r2SCAN+rVV10 shifted to the HSE06 gap gives TlPaBr₆ (C2/m) a direct optical absorption onset E_onset at 1 μm⁻¹ of 3.57 eV, a calculated blueshift of the absorption onset from the bandgap of 0.25 eV, a direct optical absorption onset E_onset at 10 μm⁻¹ of 3.75 eV, an absorption coefficient at 589 nm from direct transitions of 0.00 per μm and an ideal solar cell efficiency for a 0.5 μm thick absorber with direct absorption only of 1.0 %.